amorphous-like RuO2 layer on Ru(0001) with 3.8 surface OH per nm² (modelling Ru's native oxide), reaction C4H12NOSi* + H2 → C4H13NOSi + H* at a full inhibitor layer of bis(dimethylamino)dimethylsilane (bound by SiMe2(NMe2)2 + H* → SiC4H12N* + C2H7N; 1.9 per nm²), A = 1.57 nm², P = 10 Pa by transition-state theory on optB88-vdW//r2SCAN+rVV10 (remark: r2SCAN+rVV10 missed its lab check on layers' densities and losses; its electronic state is in doubt; one patch of a glass that a learned potential made; the reference surface relaxed to a lower form; the surface rearranged as it relaxed) -> Arrhenius activation energy referenced to the adsorbed state at 250 °C 0.30 eV, decadic logarithm of the rate coefficient in s⁻¹ for reaction out of the adsorbed state at 250 °C 8.8, log10 k_r (reverse reaction, k_r in s⁻¹) at 250 °C 7.5, k_B T² d ln k_des/dT for the gaseous product at 250 °C 1.52 eV, log10 of the rate coefficient for desorption of the gaseous product in s⁻¹ at 250 °C 4.6, log10 γ (γ = reaction probability per collision) at 250 °C -7.2
clean TiN(100), reaction Mo(MeCp)(CO)2(NO) → O* + C8H7MoNO2* (Mo(MeCp)(CO)2(NO) = dicarbonyl(methylcyclopentadienyl)(nitrosyl)molybdenum) at a full inhibitor layer of aniline (bound by aniline → C6H6N* + ½ H2; 4.5 per nm²), less one molecule per cell,, A = 1.78 nm², P = 10 Pa by transition-state theory on r2SCAN+rVV10 (remark: not checked against measurements; from a constrained structure, not a true saddle; its electronic state is in doubt; the top may be a constrained point on the way into the layer; with estimated vibrations) -> Arrhenius activation energy referenced to the adsorbed state at 250 °C 0.59 eV, log10 of the prefactor of the reaction from the adsorbed state in s⁻¹ at 250 °C 12.1, decadic logarithm of the rate coefficient in s⁻¹ for reaction out of the adsorbed state at 250 °C 6.3
amorphous SiO2 with a methylated surface, used as a model of SiOCH, having 2.8 Si-CH3 and 1.4 OH per square nanometer, reaction O-H* + Si(NCO)4 → O-Si(NCO)3* + HNCO at a full inhibitor layer of (dimethylamino)trimethylsilane (bound by SiMe3(NMe2) + H* → SiC3H9* + C2H7N; 0.7 per nm²), A = 1.45 nm², P = 10 Pa by transition-state theory on rev-vdW-DF2//r2SCAN+rVV10 (remark: not checked against measurements; one patch of a glass that a learned potential made; the slab may have a lower form; with estimated vibrations) -> Arrhenius activation energy referenced to the adsorbed state at 250 °C 1.66 eV, decadic logarithm of the rate coefficient in s⁻¹ for reaction out of the adsorbed state at 250 °C -4.9, log10 k_r (reverse reaction, k_r in s⁻¹) at 250 °C -3.2, k_B T² d ln k_des/dT for the gaseous product at 250 °C 0.25 eV, log10 of the rate coefficient for desorption of the gaseous product in s⁻¹ at 250 °C 12.9, log10 γ (γ = reaction probability per collision) at 250 °C -17.5
bare Mo(110), reaction MoF6 → MoF4* + F* + F* at a full inhibitor layer of butanal (bound by butanal → C4H7O* + ½ H2; 5.9 per nm²), 1.54 nm² cell, gas at 10 Pa by transition-state theory on optB88-vdW//r2SCAN+rVV10 (remark: not checked against measurements; each molecule is taken to wait as the bound ion; from a constrained structure, not a true saddle; the adsorbed precursor is ionized, so this holds only at about one per cell; the inhibitors move aside, over an unknown barrier; the top may be a constrained point on the way into the layer; with estimated vibrations) -> Arrhenius activation energy referenced to the adsorbed state at 400 °C 1.99 eV, decadic logarithm of the rate coefficient in s⁻¹ for reaction out of the adsorbed state at 400 °C -2.7
amorphous HfO2 with 6.7 OH per nm², reaction O-H* + HfCp(OMe)3 → O-Hf(C5H5)(OMe)2* + MeOH (HfCp(OMe)3 = (cyclopentadienyl)trimethoxohafnium) at a full inhibitor layer of (dimethylamino)trimethylsilane (bound by SiMe3(NMe2) + H* → SiC3H9* + C2H7N; 2.5 per nm²), 1.19 nm² cell, gas at 10 Pa by transition-state theory on ωB97M-V//r2SCAN+rVV10 (remark: not checked against measurements; one patch of a glass that a learned potential made; with estimated vibrations) -> Arrhenius activation energy referenced to the adsorbed state at 250 °C 0.96 eV, decadic logarithm of the rate coefficient in s⁻¹ for reaction out of the adsorbed state at 250 °C -2.0, log10 k_r (reverse reaction, k_r in s⁻¹) at 250 °C 9.4, log10 γ (γ = reaction probability per collision) at 250 °C -11.6
clean (111) surface of copper, reaction Ru(EtCp)(dmpd) → Ru(dmpd)* + EtCp* (Ru(EtCp)(dmpd) = (2,4-dimethylpentadienyl)(ethylcyclopentadienyl)ruthenium) at a full inhibitor layer of aniline (bound by aniline → C6H6N* + ½ H2; 5.4 per nm²), A = 1.48 nm², P = 10 Pa by transition-state theory on rev-vdW-DF2//r2SCAN+rVV10 (remark: not checked against measurements; a surface atom is drawn up, over an unknown barrier; from a constrained structure, not a true saddle; with estimated vibrations) -> Arrhenius activation energy referenced to the adsorbed state at 250 °C 3.16 eV, decadic logarithm of the rate coefficient in s⁻¹ for reaction out of the adsorbed state at 250 °C -16.8, log10 γ (γ = reaction probability per collision) at 250 °C -32.4
silicon (100)-(2×1) surface in which every dimer carries one OH group and one hydrogen atom (OH always on the same side of the row), reaction O-H* + Ru(tmm)(CO)3 → O-Ru(CO)3(tmm·H)* (Ru(tmm)(CO)3 = tricarbonyl(trimethylenemethane)ruthenium), A = 1.18 nm², P = 10 Pa by transition-state theory on rev-vdW-DF2//r2SCAN+rVV10 (remark: this method missed its lab check on sticking probabilities) -> Arrhenius activation energy referenced to the adsorbed state at 250 °C 0.92 eV, decadic logarithm of the rate coefficient in s⁻¹ for reaction out of the adsorbed state at 250 °C 3.3, log10 k_r (reverse reaction, k_r in s⁻¹) at 250 °C 4.3, log10 of the one-way (forward) rate per site in s⁻¹ at 250 °C, with no reverse reaction -6.0
bare NiSi(010), in the setting Pnma, whose b is the shortest axis, reaction RuCp2 → C10H9Ru* + H* (by C-H scission; RuCp2 = bis(cyclopentadienyl)ruthenium), 1.13 nm² cell, gas at 10 Pa by transition-state theory on optB88-vdW//r2SCAN+rVV10 (remark: r2SCAN+rVV10 missed its lab check on sticking probabilities; a higher saddle may lie on the way; crowded by its periodic images; the adsorbed molecule has a nearly broken bond; the slab has a lower form; with estimated vibrations) -> Arrhenius activation energy referenced to the adsorbed state at 250 °C 1.34 eV, decadic logarithm of the rate coefficient in s⁻¹ for reaction out of the adsorbed state at 250 °C -0.6
bare cubic TaN(100), distorted, reaction MoOF4 → MoF4* + O*, 1.54 nm² cell, gas at 10 Pa by transition-state theory on optB88-vdW//r2SCAN+rVV10 (remark: r2SCAN+rVV10 missed its lab check on sticking probabilities; a lower path may exist; a structure isn't fully relaxed; its electronic state is in doubt; the ideal slab's distortion is peculiar to this cell) -> Arrhenius activation energy referenced to the adsorbed state at 250 °C 1.23 eV, decadic logarithm of the rate coefficient in s⁻¹ for reaction out of the adsorbed state at 250 °C 1.6, log10 γ (γ = reaction probability per collision) at 250 °C 0.0
amorphous TiO2 with 4.1×10¹⁴ OH/cm², reaction Ru(cymene)(chd) → Ru(cymene)* + chd (Ru(cymene)(chd) = (1,3-cyclohexadiene)(p-cymene)ruthenium), A = 1.46 nm², P = 10 Pa by transition-state theory on r2SCAN+rVV10 (remark: this method missed its lab check on sticking probabilities; a higher saddle may lie on the way; a lower path may exist; a spin crossing wasn't calculated; one patch of a glass that a learned potential made; the saddle covers only part of the step) -> Arrhenius activation energy referenced to the adsorbed state at 250 °C 1.69 eV, log10 of the prefactor of the reaction from the adsorbed state in s⁻¹ at 250 °C 13.8, decadic logarithm of the rate coefficient in s⁻¹ for reaction out of the adsorbed state at 250 °C -2.5, log10 k_r (reverse reaction, k_r in s⁻¹) at 250 °C 8.4, log10 γ (γ = reaction probability per collision) at 250 °C -10.0
clean (0001) surface of ruthenium, reaction Si(OH)(OtBu)3 → C12H27O4Si* + H* (by O-H scission; Si(OH)(OtBu)3 = tris(tert-butoxy)(hydroxy)silane) at a full inhibitor layer of aniline (bound by aniline → C6H6N* + ½ H2; 1.9 per nm²), less one molecule per cell,, A = 1.57 nm², P = 10 Pa by transition-state theory on r2SCAN+rVV10 (remark: not checked against measurements; an unconfirmed saddle; with estimated vibrations) -> Arrhenius activation energy referenced to the adsorbed state at 250 °C 0.06 eV, log10 of the prefactor of the reaction from the adsorbed state in s⁻¹ at 250 °C 13.1, decadic logarithm of the rate coefficient in s⁻¹ for reaction out of the adsorbed state at 250 °C 12.5, log10 γ (γ = reaction probability per collision) at 250 °C 0.0
GaN(0001) surface terminated by OH on three quarters of the top Ga and by H2O on the remaining quarter, reaction Ru(tmm)(CO)3 → Ru(tmm)(CO)2* + CO (Ru(tmm)(CO)3 = tricarbonyl(trimethylenemethane)ruthenium), A = 1.05 nm², P = 10 Pa by transition-state theory on optB88-vdW//r2SCAN+rVV10 (remark: r2SCAN+rVV10 missed its lab check on sticking probabilities; the polar slab has an unscreened field; the slab has a lower form) -> Arrhenius activation energy referenced to the adsorbed state at 250 °C 1.59 eV, decadic logarithm of the rate coefficient in s⁻¹ for reaction out of the adsorbed state at 250 °C -2.2, log10 k_r (reverse reaction, k_r in s⁻¹) at 250 °C 8.8, log10 γ (γ = reaction probability per collision) at 250 °C -14.5
clean CoSi2(111) terminated by a Si-Co-Si trilayer, reaction HfCl4 → HfCl3* + Cl* at a full inhibitor layer of (dimethylamino)trimethylsilane (bound by SiMe3(NMe2) → SiC5H14N* + H*; 2.7 per nm²), A = 1.10 nm², P = 10 Pa by transition-state theory on rev-vdW-DF2//r2SCAN+rVV10 (remark: not checked against measurements; a surface atom is drawn up, over an unknown barrier; from a constrained structure, not a true saddle; the top may be a constrained point on the way into the layer; with estimated vibrations) -> Arrhenius activation energy referenced to the adsorbed state at 250 °C 1.78 eV, decadic logarithm of the rate coefficient in s⁻¹ for reaction out of the adsorbed state at 250 °C -5.1, log10 k_r (reverse reaction, k_r in s⁻¹) at 250 °C 2.3, log10 of the one-way (forward) rate per site in s⁻¹ at 250 °C, with no reverse reaction -15.4
pristine W-terminated WC(0001) surface, reaction Ru(EtCp)2 → C14H17Ru* + H* (by C-H scission; Ru(EtCp)2 = bis(ethylcyclopentadienyl)ruthenium) at a full inhibitor layer of (dimethylamino)trimethylsilane (bound by SiMe3(NMe2) → SiC4H12N* + CH3*; 1.1 per nm²), A = 0.88 nm², P = 10 Pa by transition-state theory on optB88-vdW//r2SCAN+rVV10 (remark: not checked against measurements; an unconfirmed saddle; crowded by its periodic images; with estimated vibrations) -> Arrhenius activation energy referenced to the adsorbed state at 250 °C 0.57 eV, decadic logarithm of the rate coefficient in s⁻¹ for reaction out of the adsorbed state at 250 °C 7.9
amorphous Al2O3 with 7.2×10¹⁴ OH/cm², reaction butanal → butanal* (bound by its C and its O, with one of the surface's OH pulled off it and onto the C in the product's settled form), A = 1.11 nm², P = 10 Pa by transition-state theory on r2SCAN+rVV10 (remark: this method missed its lab check on sticking probabilities; includes a surface proton's move; one patch of a glass that a learned potential made; the slab has a lower form) -> Arrhenius activation energy referenced to the adsorbed state at 250 °C 1.38 eV, log10 of the prefactor of the reaction from the adsorbed state in s⁻¹ at 250 °C 11.7, decadic logarithm of the rate coefficient in s⁻¹ for reaction out of the adsorbed state at 250 °C -1.6, log10 of the one-way (forward) rate per site in s⁻¹ at 250 °C, with no reverse reaction -4.9
clean (110) surface of tungsten, reaction Ru(EtCp)2 → C14H17Ru* + H* (by C-H scission; Ru(EtCp)2 = bis(ethylcyclopentadienyl)ruthenium) at a full inhibitor layer of aniline (bound by aniline → C6H6N* + ½ H2; 2.7 per nm²), A = 1.48 nm², P = 10 Pa by transition-state theory on optB88-vdW//r2SCAN+rVV10 (remark: not checked against measurements; the inhibitors move aside, over an unknown barrier; with estimated vibrations) -> Arrhenius activation energy referenced to the adsorbed state at 250 °C 1.52 eV, decadic logarithm of the rate coefficient in s⁻¹ for reaction out of the adsorbed state at 250 °C -2.0, log10 k_r (reverse reaction, k_r in s⁻¹) at 250 °C 3.7, log10 γ (γ = reaction probability per collision) at 250 °C -10.0
OH/NH-covered β-Si3N4(0001), with 6.0 OH nm⁻² and 6.0 NH nm⁻², reaction Mo(PhEt)2 → Mo(PhEt)* + PhEt (Mo(PhEt)2 = bis(ethylbenzene)molybdenum), A = 1.50 nm², P = 10 Pa by transition-state theory on optB88-vdW//r2SCAN+rVV10 (remark: r2SCAN+rVV10 missed its lab check on sticking probabilities; a higher saddle may lie on the way; a lower path may exist; an upper limit; the slab has a lower form; with estimated vibrations) -> Arrhenius activation energy referenced to the adsorbed state at 250 °C 2.19 eV, decadic logarithm of the rate coefficient in s⁻¹ for reaction out of the adsorbed state at 250 °C -8.3, log10 γ (γ = reaction probability per collision) at 250 °C -17.1
amorphous WO3, OH coverage 4.1 nm⁻² (native WOx model), reaction O-H* + Ru(tmm)(CO)3 → O-Ru(CO)3(tmm·H)* (Ru(tmm)(CO)3 = tricarbonyl(trimethylenemethane)ruthenium) at a full inhibitor layer of 3-hexyne (bound by hexyne + H* → C6H11*; 2.7 per nm²), less one molecule per cell,, A = 1.46 nm², P = 10 Pa by transition-state theory on r2SCAN+rVV10 (remark: not checked against measurements; one patch of a glass that a learned potential made; with estimated vibrations) -> Arrhenius activation energy referenced to the adsorbed state at 250 °C 1.23 eV, log10 of the prefactor of the reaction from the adsorbed state in s⁻¹ at 250 °C 13.0, decadic logarithm of the rate coefficient in s⁻¹ for reaction out of the adsorbed state at 250 °C 1.1, log10 k_r (reverse reaction, k_r in s⁻¹) at 250 °C 7.0, log10 of the one-way (forward) rate per site in s⁻¹ at 250 °C, with no reverse reaction -6.4
clean (0001) surface of cobalt, reaction CoCp(CO)2 → Co(C5H5)(CO)* + CO* (CoCp(CO)2 = dicarbonyl(cyclopentadienyl)cobalt) at a full inhibitor layer of acetylacetone (enol) (bound by Hacac → C5H7O2* + ½ H2; 2.7 per nm²), A = 1.47 nm², P = 10 Pa by transition-state theory on rev-vdW-DF2//r2SCAN+rVV10 (remark: not checked against measurements; from a constrained structure, not a true saddle; the inhibitors move aside, over an unknown barrier; the top may be a constrained point on the way into the layer; with estimated vibrations) -> Arrhenius activation energy referenced to the adsorbed state at 250 °C 1.47 eV, decadic logarithm of the rate coefficient in s⁻¹ for reaction out of the adsorbed state at 250 °C -2.5, log10 k_r (reverse reaction, k_r in s⁻¹) at 250 °C -7.6, log10 γ (γ = reaction probability per collision) at 250 °C -16.2
hydroxylated hexagonal La2O3(0001) (10.0 OH/nm²), reaction MoF6 → MoF5* + F*, A = 1.20 nm², P = 10 Pa by transition-state theory on optB88-vdW//r2SCAN+rVV10 (remark: r2SCAN+rVV10 missed its lab check on sticking probabilities; includes a surface proton's move; other bonds change too; the slab has a lower form; the surface has many forms, and lower ones may exist) -> Arrhenius activation energy referenced to the adsorbed state at 250 °C 0.77 eV, decadic logarithm of the rate coefficient in s⁻¹ for reaction out of the adsorbed state at 250 °C 7.1, log10 of the one-way (forward) rate per site in s⁻¹ at 250 °C, with no reverse reaction 4.2
β-Mo2N-type W2N(001), tetragonal, bare, reaction Ru(EtCp)2 → C14H17Ru* + H* (by C-H scission, on the surface's metal atoms; Ru(EtCp)2 = bis(ethylcyclopentadienyl)ruthenium) at a full inhibitor layer of (dimethylamino)trimethylsilane (bound by SiMe3(NMe2) → SiC5H14N* + ½ H2; 2.0 per nm²), less one molecule per cell,, A = 1.46 nm², P = 10 Pa by transition-state theory on rev-vdW-DF2//r2SCAN+rVV10 (remark: not checked against measurements; an unconfirmed saddle; its electronic state is in doubt; the slab has a lower form; with estimated vibrations) -> Arrhenius activation energy referenced to the adsorbed state at 250 °C 0.53 eV, decadic logarithm of the rate coefficient in s⁻¹ for reaction out of the adsorbed state at 250 °C 8.0, log10 k_r (reverse reaction, k_r in s⁻¹) at 250 °C 1.3, log10 γ (γ = reaction probability per collision) at 250 °C -2.0